First-principles data

compound  space group  case  functional  remark  result
HfZrO4  Pc  C on O's site next to C on O's site, an ordered alloy, in its lowest form at each charge  DFT (r2SCAN)  not checked against measurements  algebraically smallest eigenvalue of P$_{ij}$, the elastic dipole tensor, in the 0 charge state (positive if the crystal expands) -4.6 eV; second-largest principal component of the elastic dipole tensor for charge state 0 (positive if the defect expands the lattice) 11.9 eV; highest principal component of the elastic dipole tensor, P$_{max}$ (charge state 0, positive for expansion of the host) 23.0 eV
wurtzite aluminum nitride  P6$_3$mc  Be–Y complex (BeAl–YAl), lowest-energy configuration for each charge state  DD-r2SCAN  not checked against measurements  algebraically smallest eigenvalue of P$_{ij}$, the elastic dipole tensor, in the 0 charge state (positive if the crystal expands) 7.0 eV; second-largest principal component of the elastic dipole tensor for charge state 0 (positive if the defect expands the lattice) 9.5 eV; highest principal component of the elastic dipole tensor, P$_{max}$ (charge state 0, positive for expansion of the host) 13.6 eV
zinc-blende gallium(III) arsenide  -  Cu–S complex (CuGa–SAs), lowest-energy configuration for each charge state  DD-r2SCAN  -  algebraically smallest eigenvalue of P$_{ij}$, the elastic dipole tensor, in the 0 charge state (positive if the crystal expands) -8.4 eV; second-largest principal component of the elastic dipole tensor for charge state 0 (positive if the defect expands the lattice) -2.5 eV; highest principal component of the elastic dipole tensor, P$_{max}$ (charge state 0, positive for expansion of the host) -2.3 eV
alpha-quartz silicon dioxide  P3$_2$21  Al–H complex (Al$_{\mathrm{Si}}$–H$_{\mathrm{i}}$), lowest-energy configuration for each charge state  HSEsol  the supercell may bias an open shell's anisotropy; not checked against measurements  minimum eigenvalue of the elastic dipole tensor P(q = +1), electron chemical potential at the VBM (positive for a defect that expands the host) -2.5 eV; intermediate principal value of the elastic dipole tensor (positive = expansive) for charge state +1, Fermi level at the VBM 3.5 eV; maximum principal elastic dipole, charge +1, E$_F$ − E$_{VBM}$ = 0 (positive for expansion) 5.9 eV